Calculated properties

formula & symmetry & method & remark & result & measured \\
\hline
Ti$_{6}$RuRh & Pm-3, No. 200 & r2SCAN & - & volume per atom 15.7 Å³ per atom & - \\
D022 NbNi$_{3}$ & - & r2SCAN & - & total magnetic moment per atom 0.00 Bohr magnetons per atom & - \\
Nb2SnC MAX phase & P63/mmc & PBEsol, Reuss's bound at 300 K & - & PBEsol Reuss bulk modulus K$_{R}$ at 300 K 171 GPa & bulk modulus = 180 GPa (MAX phase) \\
zinc oxide (ZnO) & - & DD-r²SCANH with spin-orbit coupling & - & calculated energy band gap 3.32 eV & band gap = 3.2 eV (bulk) \\
SrF & P4/nmm & vdW-DF3-opt2 & - & total magnetic moment per atom 0.00 Bohr magnetons per atom & - \\
Sr$_{3}$SnSeS$_{3}$ & R3m, No. 160 & a calculation of effective masses (r²SCAN on HSE06's structure, without spin-orbit coupling) & - & depth of the highest opposite-spin valence state below the valence band maximum 0.00 eV; larger of the average electron and hole effective masses in r2SCAN 0.50 mₑ & - \\
ZrOs2 & Fd-3m & time-dependent LDA & - & position of the main maximum of −Im(1/ε) in TD-DFT 23.0 eV & - \\
MgTiPt$_{2}$ & Fm-3m, No. 225 & PBEsol & - & heat of formation -0.83 eV atom⁻¹ & - \\
MgSn$_{2}$WO$_{6}$ & R3m, No. 160 & HSE06 & - & volume per atom 13.2 Å³ per atom & - \\
Ar$_{3}$Hg & P6$_{3}$/mmc, No. 194 & r²SCAN+rVV10 & - & heat of formation 0.08 eV atom⁻¹ & - \\
TiAs$_{2}$S$_{2}$ & R-3m, No. 166 & anisotropic Eliashberg theory in PBEsol & - & superconducting transition temperature from anisotropic Eliashberg theory 0.0 K & - \\
CaBiI & P4/nmm, No. 129 & r²SCAN+rVV10 & - & total magnetic moment per atom 0.00 Bohr magnetons per atom & - \\
lanthanum oxytelluride (La$_{2}$O$_{2}$Te) & I4/mmm, No. 139 & r2SCAN & - & electron effective mass in the lightest direction 1.57 mₑ; largest principal value of the conduction-band effective mass tensor 2.97 mₑ; conduction-band density of states effective mass 4.33 mₑ; splitting between the lowest and next conduction bands at the conduction band minimum 0.12 eV; smallest splitting between the lowest and next conduction bands near the conduction band minimum 0.12 eV; lowest hole effective mass in any crystal direction 0.42 mₑ & - \\
CaNiZnSi & Cmcm, No. 63 & r2SCAN & - & average C$_{abs}$/V of a small sphere in water (λ = 700–1350 nm) 5.1 μm² per μm³; average C$_{abs}$/V of a small sphere in water (λ = 400–700 nm) 33.8 μm² per μm³ & - \\
Sc$_{2}$GeTe & P-6m2, No. 187 & r2SCAN & - & bulk resistivity at room temperature 35.1 μΩ cm & - \\
Ni$_{3}$TlSnSe$_{2}$ & R-3m, No. 166 & r2SCAN & the magnetic order is undecided & largest atom-resolved magnetic moment 0.25 Bohr magnetons; saturation magnetization 0.08 T; magnitude of the spin polarization at the Fermi level 19 %; magnetic energy difference ΔE = E$_{other}$ − E$_{FM}$ (lowest-energy other order) 1 meV per magnetic atom & - \\